First-principles data

Q: What does transition-state theory on optB88-vdW//r2SCAN+rVV10 give for the reaction O-[C3H9Si]* + Y(MeCp)3 → O-Y(MeCp)2* + [C3H9Si]MeCp (Y(MeCp)3 = tris(methylcyclopentadienyl)yttrium) at a full inhibitor layer of (dimethylamino)trimethylsilane (bound by SiMe3(NMe2) + H* → SiC3H9* + C2H7N; 2.8 per nm²) on amorphous SiO₂ with 4.1×10¹⁴ OH/cm² (lateral cell area 1.45 nm², under 10 Pa of gas) (remark: not checked against measurements; a higher saddle may lie on the way; a spectator ligand has slipped on or left its metal; one patch of a glass that a learned potential made; the slab has a lower form; with estimated vibrations)?
A: The log10 of the net rate per site in s⁻¹, ignoring competing reactions (150 °C) is -33.4, the log10 of the net rate per site in s⁻¹, ignoring competing reactions (250 °C) is -27.6 and the log10 of the net rate per site in s⁻¹, ignoring competing reactions (350 °C) is -23.6.

Task: estimate the transition-state theory on r2SCAN+rVV10 result for the reaction HfCl4 → HfCl3* + Cl* at a full inhibitor layer of hexafluoroacetylacetone (enol) (bound by Hhfac + OH* → C5HO2F6* + H2O; 2.5 per nm²), less one molecule per cell, on amorphous HfO₂ with 6.7×10¹⁴ OH/cm² (lateral cell area 1.19 nm², under 10 Pa of gas) (remark: not checked against measurements; one patch of a glass that a learned potential made; the reference layer relaxed to a lower form; with estimated vibrations).
Answer: Arrhenius activation energy of the reaction from the adsorbed state (250 °C) 0.46 eV, log10 of the prefactor of the reaction from the adsorbed state in s⁻¹ (250 °C) 12.0, log10 of the rate constant of the reaction from the adsorbed state in s⁻¹ (250 °C) 7.5, log10 of the reverse rate constant in s⁻¹ (250 °C) 4.8 and log10 of the forward rate per site in s⁻¹, ignoring the reverse reaction (250 °C) 4.1